Calculated properties

At the N12 level, CuF6Mo (R-3) shows an electronic DOS in a window of about ±0.4 eV centered on the Fermi energy of 0.546 states/eV per atom, a spin polarization near E_F of 94.98 % and a maximum atom-resolved spin moment of 1.072 μ_B.
According to PET-OMat-S (machine-learned potential), Cr2AuN (Pmmn) (remark: not the ground state) has a modulus of rigidity (Hill average) of 65.21 GPa, a VRH Young's modulus of 166.4 GPa, a ν (Hill average) of 0.276, a longitudinal acoustic velocity (polycrystalline average) of 4.415 km/s, a speed of sound (shear waves, polycrystal) of 2.456 km/s and an elastic-constant Debye temperature T_D of 354.7 K.
According to r²SCAN, NNbNiO (P4/nmm) has a calculated E_g of 0.00 eV.
According to PET-OMat-S (machine-learned potential), CuSc4MnSe8 (R3m) has a lowest optical-branch frequency at the BZ center (negative for an imaginary mode) of 55.81 cm^-1.